DFT results

[harmonic transition-state theory on rev-vdW-DF2] reaction MoCp(CO)2(NO)* → MoCp(CO)(NO)* + CO* on Mo(110) precovered with 1.7 (Cp) per nm², A = 1.75 nm² (remark: this method missed its lab check on clean surfaces' barriers; an adsorbed state may be short-lived; it may split as it lands; may be too fast, as any rise to the separated fragments isn't counted): log10(kf/s⁻¹) at 200 °C = 7.9, log10(kf/s⁻¹) at 300 °C = 8.8, log10(kf/s⁻¹) at 400 °C = 9.5
[harmonic transition-state theory on RPBE//rev-vdW-DF2] the reaction SiH(CH3)3* → SiH(CH3)2* + CH3* on Ru(0001) precovered with 11.8 Si per nm², 1.02 nm² cell (remark: the surface itself rearranges; the layer rearranges into a lower form than its reference; the barrier may be too high, as the path starts above the reactants' lowest state; counts from the reactant's rearranged layer; the top may be too high, as its layer is in a higher form than the reactant's; may be too fast, as any rise to the separated fragments isn't counted; the reactant is unbound in this method, so this means little): log10(kf/s⁻¹) at 200 °C = -5.6, log10(kf/s⁻¹) at 300 °C = -2.6, log10(kf/s⁻¹) at 400 °C = -0.5
[harmonic transition-state theory on r2SCAN+rVV10//rev-vdW-DF2] the reaction Rh(acac)(cod)* + O* → Rh(CH3C(O)CHC(CH2)O)(cod)* + OH* on Rh(111), acac: acetylacetonate, cod: 1,5-cyclooctadiene (remark: the same calculation in rev-vdW-DF2 missed its lab check on barriers; the slab's lower magnetic state isn't used): log10 of the site-normalized forward rate constant in s⁻¹ at unit coverages, 200 °C = 2.8, log10 of the site-normalized forward rate constant in s⁻¹ at unit coverages, 300 °C = 4.5, log10 of the site-normalized forward rate constant in s⁻¹ at unit coverages, 400 °C = 5.8, base-10 logarithm of the per-site reverse rate constant in s⁻¹ at 300 °C and unit coverages = 2.9
[harmonic transition-state theory on optB88-vdW//rev-vdW-DF2] dissociation step *AlH(CH3)2 → *AlH(CH3) + *CH3 on the (110) facet of RhAl terminated by both Al and Rh (remark: the same calculation in rev-vdW-DF2 missed its lab check on barriers; a bond is so stretched that an adsorbate may be little more than its pieces; only an estimate, as no saddle converged): log10(kf/s⁻¹) at 200 °C = 8.9, log10(kf/s⁻¹) at 300 °C = 9.4, log10(kf/s⁻¹) at 400 °C = 9.8, base-10 logarithm of the per-site reverse rate constant in s⁻¹ at 300 °C and unit coverages = 9.3
[harmonic transition-state theory on optB88-vdW//rev-vdW-DF2] dissociation of adsorbed NiI2 into NiI* and I* on Si-terminated NiSi2(111) (remark: the same calculation in rev-vdW-DF2 missed its lab check on barriers): log10(kf/s⁻¹) at 200 °C = 10.1, log10(kf/s⁻¹) at 300 °C = 10.5, log10(kf/s⁻¹) at 400 °C = 10.8, base-10 logarithm of the per-site reverse rate constant in s⁻¹ at 300 °C and unit coverages = 7.6
[harmonic transition-state theory on RPBE//rev-vdW-DF2] Ta(NH)Br_ad + H_ad → Ta(NH)_ad + HBr_ad on TaN(10-11) (ε phase, N-terminated) (remark: only an estimate, as no saddle converged): log10 of the site-normalized forward rate constant in s⁻¹ at unit coverages, 200 °C = -19.5, log10 of the site-normalized forward rate constant in s⁻¹ at unit coverages, 300 °C = -13.6, log10 of the site-normalized forward rate constant in s⁻¹ at unit coverages, 400 °C = -9.4
[harmonic transition-state theory on r2SCAN+rVV10//rev-vdW-DF2] surface reaction chd(ads) → cyclo[CH2CHCHCHCHCH](ads) + H(ads) on Co(0001), chd: 1,3-cyclohexadiene (remark: the same calculation in rev-vdW-DF2 missed its lab check on barriers): log10(kf/s⁻¹) at 200 °C = 13.0, log10(kf/s⁻¹) at 300 °C = 13.0, log10(kf/s⁻¹) at 400 °C = 13.0, base-10 logarithm of the per-site reverse rate constant in s⁻¹ at 300 °C and unit coverages = 7.3, common logarithm of the reaction probability per molecule striking the surface from the gas at 300 °C = 0.0
[harmonic transition-state theory on optB88-vdW//rev-vdW-DF2] the reaction CH3CHCHC(CH3)O* → CH3CCHC(CH3)O* + H* on Al/Sc-terminated Al3Sc(111) (remark: the same calculation in rev-vdW-DF2 missed its lab check on barriers): log10(kf/s⁻¹) at 200 °C = 5.0, log10(kf/s⁻¹) at 300 °C = 6.5, log10(kf/s⁻¹) at 400 °C = 7.5, base-10 logarithm of the per-site reverse rate constant in s⁻¹ at 300 °C and unit coverages = 3.9, common logarithm of the reaction probability per molecule striking the surface from the gas at 300 °C = 0.0
[harmonic transition-state theory on r2SCAN+rVV10//rev-vdW-DF2] dissociation of adsorbed AlClF2 into AlClF* and F* on Al-terminated RuAl(100) (remark: the same calculation in rev-vdW-DF2 missed its lab check on barriers): log10(kf/s⁻¹) at 200 °C = -1.1, log10(kf/s⁻¹) at 300 °C = 1.4, log10(kf/s⁻¹) at 400 °C = 3.1, base-10 logarithm of the per-site reverse rate constant in s⁻¹ at 300 °C and unit coverages = 10.7, common logarithm of the reaction probability per molecule striking the surface from the gas at 300 °C = 0.0
[harmonic transition-state theory on RPBE//rev-vdW-DF2] reaction Ir(C2H4)2(Cp)* → Ir(cyclo[CCHCHCHCH])(C2H4)2* + H* on Al/Ir-terminated IrAl(110) (remark: the reactant is unbound in this method, so this means little): log10(kf/s⁻¹) at 200 °C = 10.3, log10(kf/s⁻¹) at 300 °C = 10.6, log10(kf/s⁻¹) at 400 °C = 10.9
[harmonic transition-state theory on rev-vdW-DF2] CH3C(CH3)O(a) → CH3CCH3(a) + O(a) step on the C49-TiSi2(021) slab terminated by Si (bulk cell with a < c < b) (remark: this method missed its lab check on barriers; the surface itself rearranges): log10(kf/s⁻¹) at 200 °C = 8.5, log10(kf/s⁻¹) at 300 °C = 9.4, log10(kf/s⁻¹) at 400 °C = 10.1
[harmonic transition-state theory on rev-vdW-DF2] the reaction Ir(EtCp)(cod)* + O* → Ir(cod)* + cyclo[C(CH2CH3)(O)CHCHCHCH]* on Ir(111) precovered with 5.0 O per nm², 1.61 nm² cell, cod: 1,5-cyclooctadiene (remark: this method missed its lab check on clean surfaces' barriers; only an estimate, as no saddle converged; may be too fast, as any rise to the separated fragments isn't counted; DFT didn't follow the whole path): log10 of the site-normalized forward rate constant in s⁻¹ at unit coverages, 200 °C = -7.0, log10 of the site-normalized forward rate constant in s⁻¹ at unit coverages, 300 °C = -3.5, log10 of the site-normalized forward rate constant in s⁻¹ at unit coverages, 400 °C = -1.1